Computed values

Calculations on PbFe2O(BO3)2 in No. 155 with r2SCAN+U yield an enthalpy of formation of -2.01 eV atom⁻¹. Calculations on Ge3As2Te6 in R-3m with r2SCAN+rVV10 yield an enthalpy of formation of -0.01 eV atom⁻¹. Calculations on the thallium scandium protactinium telluride Tl3ScPa2Te6 in No. 12 with r2SCAN+rVV10 yield an enthalpy of formation of -0.84 eV atom⁻¹. With r2SCAN+rVV10, we obtain for Ba6BiP2I3 in No. 12 an enthalpy of formation of -1.66 eV atom⁻¹. Calculations on the scandium iridium indium germanide Sc3IrIn3Ge2 in No. 189 with r2SCAN yield an enthalpy of formation of -0.68 eV atom⁻¹. With r2SCAN, we obtain for InPa(BO3)2 in No. 15 an enthalpy of formation of -2.69 eV atom⁻¹. Calculations on Sc2W4Zn3C3 in C2/c with r2SCAN yield an enthalpy of formation of -0.29 eV atom⁻¹. Calculations on YScPt2 intermetallic in No. 38 with r2SCAN yield an enthalpy of formation of -1.28 eV atom⁻¹. With r2SCAN+U, we obtain for Li2ZnMn3O8 in P213 an enthalpy of formation of -2.03 eV atom⁻¹. With r2SCAN, we obtain for the sodium thallium plutonium oxide Na2Tl3PuO6 in No. 12 an enthalpy of formation of -1.69 eV atom⁻¹. Calculations on the palladium silicide Pd2Si in No. 129 with r2SCAN yield an enthalpy of formation of -0.62 eV atom⁻¹. Measurements on Pd2Si (P-62m) find a formation enthalpy of -240 kJ/mol (298 K). With r2SCAN+rVV10, we obtain for the thallium gold iodide TlAuI3 in No. 12 an enthalpy of formation of -0.33 eV atom⁻¹.